First-principles data

1. rhombohedral LaAlO3 in R-3c, vacancy of La next to interstitial H, charge -2, C2 symmetry, local vibrational mode: the highest of 2, mainly a stretch of O-H: DFT-r2SCAN fraction of the mode's kinetic energy localized on the defect's H atom 0.94, mode kinetic energy fraction on O at 0.97 Å from the defect's H 0.06, angle of the mode eigenvector to the crystallographic c axis at the defect's hydrogen atom 90 deg
2. C diffusion along the Σ3 (112)[1-10] symmetric tilt grain boundary in fcc Rh: DFT-r2SCAN (remark: this method missed its lab check) energy of C in the substitutional position above its ground-state configuration there 1.10 eV, relative stability of the C interstitial (energy above the lowest-energy C state there) 0.00 eV
3. diamond cubic Si, complex of substitutional In and substitutional Pt, charge 0, spin 1/2, about Cs symmetry, nucleus: In with 3 Si at 2.54 to 2.55 Å and 1 Pt at 2.63 Å, part of the defect, 3.95 Å from the atom with the most spin: DFT-HSE06 Voronoi spin population of the atom 0.011 electrons, s-orbital spin population in the atom's PAW sphere -0.003 electrons, PAW-sphere p spin population of the atom 0.007 electrons, N_d↑ − N_d↓ in the atom's PAW sphere 0.013 electrons
4. w-AlN, complex of Al-site Zr and a vacancy on the Al sublattice, charge -1, spin 1/2, about C1 symmetry, nucleus: Al with 4 N at 1.87 to 1.90 Å, 1.87 Å from the atom with the most spin: DD-PBE0 on HSE06 geometries Voronoi spin population of the atom 0.000 electrons
5. interfacial diffusion of Ni at the Cu(111)/β-Si₃N₄(0001) coincidence interface, near-coincidence 9:1 cell, rotated through 0°, Si₃N₄ layer under -0.3% and -0.3% in-plane strain: RPBE (remark: the same calculation in r2SCAN missed its lab check; an idealized interface) migration barrier of the Ni_Cu–V_Cu complex in the [1̄01] direction 1.44 eV, migration barrier of the Ni_Cu–V_Cu complex in the [12̄1] direction 1.44 eV, Ni interstitial(cy) migration barrier along [1̄01] 1.60 eV, Ni interstitial(cy) migration barrier along [12̄1] 1.60 eV
6. β-Ga2O3 in C2/m, Zr on Ga's site next to a vacancy of Ga, on the Ga site with 4 O neighbours at a mean 1.84 Å and the Ga site with 4 O neighbours at a mean 1.84 Å, net spin 2 μB at charge 0 and 1 μB at charge -1: DFT-HSE06 (remark: it has rearranged away from the named sites; one charge is never the lowest (negative U)) acceptor ionization energy (0/-1) 1.89 eV, (0/-1) level's depth below the conduction band minimum 2.32 eV
7. W in No. 229, Ag solute atom at the (110) surface, substitutional Ag on a mid-terrace top-layer W site of unreconstructed vicinal (5 4 1̄), 11.6 Å wide terraces, one Ag every 8.2 Å along the [11̄1] step direction: DFT-PBEsol (remark: converged only to about 0.04 eV) work function minus that of the bare surface 0.02 eV
8. Al(N(CH₃)₂)(CH₃)₂ adsorbed on Al-terminated D0₂₃-ZrAl₃(110): optB88-vdW//rev-vdW-DF2 (remark: the same calculation in rev-vdW-DF2 missed its lab check; some starts fell apart, so it may be short-lived) adsorbate binding energy (negative = attractive) -1.97 eV, reaction energy to form it from solid aluminum and gaseous CH₄, NH₃ and H₂ 0.63 eV
9. amorphous In-Ga-Zn oxide (In:Ga:Zn = 2:3:1), O atom (bonded to 2 In and 1 Ga at 1.83 to 2.15 Å), defect-free, quenched sample 6: DFT-r2SCAN (remark: such values missed their lab check; a learned potential made the glass) C_Q(¹⁷O) 5.55 MHz, electric-field-gradient (EFG) asymmetry η 0.63
10. α-cristobalite SiO2(101) with 4.9 single silanols per nm², band of the O-H stretch of weakly hydrogen-bonded OH bonded to Si (the higher in wavenumber of 2 such; one mode per cell) at the reacting site before the step O-H* + Ir(MeCp)(chd) → O-Ir(chd)* + MeCpH (chd = 1,3-cyclohexadiene), 1.6 nm² cell: rev-vdW-DF2 mean bond distance of the stretching bonds 0.976 Å
11. aqueous [Mn(C4H3O6)(H2O)3]⁻, octahedral, sextet, ligand bound by 1 alcohol O and 2 carboxyl O, protonated at alcohol O; ligand, in any protonation state: L-tartrate: B3LYP-D4/C-PCM with no outer waters Mn–O_alcohol distance to the ligand 2.057 Å, bond distance from manganese to the nearest carboxyl oxygen of the ligand 2.209 Å, longest Mn–O(carboxyl) bond length 2.214 Å, shortest Mn–O_w bond distance 2.261 Å, Mn–H2O bond length (max) 2.273 Å
12. reaction Ru(cyclo[CH2CHCHCHCHCH])(PhEt)* → Ru(PhEt)* + cyclo[CH2CHCHCHCHCH]* on Ru(10-11), PhEt: ethylbenzene: optB88-vdW//rev-vdW-DF2 (remark: this method puts whole depositions too far uphill; an adsorbate's ring lies on the surface, and has nearly left its metal) reaction energy with each species adsorbed separately -0.28 eV
13. polar orthorhombic HfO₂ in No. 29, O-site C, oxygen site having 4 hafnium neighbours, mean distance 2.18 Å, excess of spin-up over spin-down worth 0 μB at charge +6 and 1 μB at charge +5, charge +6 relaxed to a metastable form: DFT-r2SCAN (remark: it has rearranged away from the named sites; one charge is never the lowest (negative U); an unsure charge correction; the carrier changes its orbital on the way; a lower structure may be missing; from an extrapolated curve; such barriers missed their lab check, and real ones can be far lower) classical hole-capture energy barrier from the crossing of the configuration-coordinate curves, initial charge +5 0.13 eV
14. C in Fd-3m, As on C's site next to Be on C's site, charge 0, spin 1/2, about C3v symmetry, nucleus: C with 4 C at 1.53 to 1.56 Å, 3.73 Å from the atom with the most spin, mean of 3 alike: DFT-HSE06 smallest-magnitude principal component of the carbon-13 HFC tensor 7.69 MHz, A(¹³C) principal value (second largest in magnitude) 8.12 MHz, ¹³C hyperfine principal value A_zz (largest in magnitude) 19.1 MHz, part of the ¹³C hyperfine constant a_iso due to core-electron spin polarization -3.02 MHz
15. amorphous InGaO_x (In/Ga = 1/2), O atom (bonded to 3 Ga; 3.38 Å from the defect) at an O vacancy (charge +2; the missing O was bonded to 3 Ga; nearest metals Ga at 1.8 Å, Ga at 2.1 Å, Ga at 2.8 Å, In at 3.1 Å and Ga at 3.5 Å): HSE06 on r²SCAN geometries (remark: such values missed their lab check; a learned potential made the glass) C_Q(¹⁷O) 6.38 MHz
16. tetragonal SrTiO₃ in No. 140, vacancy on the Ti sublattice, μ_tot(q = -1) = 1 μB, μ_tot(q = -2) = 0 μB, q = -1 in a metastable atomic configuration: DFT-r2SCAN (remark: one charge is never the lowest (negative U); one charge would lose its carrier to a band; depends on the cell's size; may include a distortion of the host itself; from an extrapolated curve; such values missed their lab check) E_rel (q = -1, from the q = -2 geometry) 1.00 eV, S (q = -1, from the q = -2 geometry) 31
17. the reaction CH3CHCHNCH3* → CH3CCHNCH3* + H* on Al/Cu-terminated θ-CuAl2(101): rev-vdW-DF2 (remark: this method missed its lab check) forward barrier E_a,fwd, referenced to the adsorbed reactant 0.95 eV
18. hydroxylated α-Al₂O₃(0001) slab carrying 15.3 bridging OH groups per square nanometer of surface, C atom (in a molecule with no bond to the surface; bonded to 3 H and C; one of 12 alike) of intact adsorbed Hf(OtBu)4, coverage = 0.73/nm2: r²SCAN ΔSCF on r²SCAN+rVV10 geometries (remark: not checked against measurements) core-level C 1s binding-energy shift (relative to C bonded to 3 H and C in gaseous Hf(OtBu)4) -0.81 eV, initial-state part of the C 1s shift (relative to C bonded to 3 H and C in gaseous Hf(OtBu)4) 0.02 eV, final-state (screening) part of the C 1s shift (relative to C bonded to 3 H and C in gaseous Hf(OtBu)4) -0.83 eV
19. aqueous cleavage of the Si-C bond of SiH-CH2 at a corner of the cage Si4(CH2)6, whose other corners bear H (a cluster model of SiC) by water, model with 3 extra explicit waters, reacting associatively in pure water: ωB97M-V/SMD//B3LYP-D4 (remark: this method missed its lab check; in ωB97M-V/SMD it lies below a neighboring minimum, so is no barrier from that side) Gibbs energy change at 25 °C on going from the separated reactants to transition state 1 (Si-O formation accompanied by 2 H transfers) 185.9 kJ/mol
20. indium gallium zinc oxide (InGaZnO₄) in No. 10, complex of Ga-site Al and a F interstitial, cation-ordered structure, total magnetic moment 1 μB for q = 0 and 0 μB for q = -1: DFT-HSE06 mass-weighted atomic displacement between the relaxed 0 and -1 charge states 4.43 amu^½ Å, maximum atomic displacement between charge states 0 and -1 0.47 Å
21. m-ZrO₂, complex of Zr-site Ta and a H interstitial, charge -1, spin 1/2, about C1 symmetry, nucleus: Zr with 7 O at 2.07 to 2.26 Å, 3.53 Å from the atom with the most spin: DD-PBE0 on HSE06 geometries (remark: hardly checked against measurements for such a metal; the isotropic part is numerically unsure by about 3 MHz; the isotropic part lacks core polarization) a_iso(⁹¹Zr) -5.05 MHz
22. reaction Al(C2H5)(EtCp)* → Al(C2H5)* + (EtCp)* on Al/Ru-terminated RuAl(110): harmonic transition-state theory on optB88-vdW//rev-vdW-DF2 (remark: the same calculation in rev-vdW-DF2 missed its lab check on barriers; an adsorbate's ring lies on the surface, and has nearly left its metal) log10 k_f(200 °C) in s⁻¹ 10.6, log10 k_f(300 °C) in s⁻¹ 11.1, log10 k_f(400 °C) in s⁻¹ 11.5
23. calcium fluoride (CaF₂) in No. 225, complex of Ca-site La and a H interstitial, charge 0, atom: F with 3 Ca at 2.26 to 2.39 Å and 1 La at 2.40 Å, 2.4 Å from the defect: r²SCAN ΔSCF (remark: such values missed their lab check, which had only other elements) F 1s core-level shift (CLS) referenced to the ideal bulk crystal 0.23 eV, F 1s BE shift due to initial-state effects, relative to the perfect lattice 0.45 eV, screening contribution to the F 1s binding-energy shift with respect to the pristine crystal -0.22 eV
24. second transition state in the aqueous cleavage of the Si-O bond of Si(CH=CH2)(CH3)2-OSiH3 (a cluster model of a silylated oxide or low-k film) by F⁻, 3 further explicit waters, etchant at 1 mol/L, associative path; at this point: Si-O breaks: B3LYP-D4/C-PCM Si–O(leaving group) distance 2.328 Å, magnitude of the imaginary wavenumber 104 cm^-1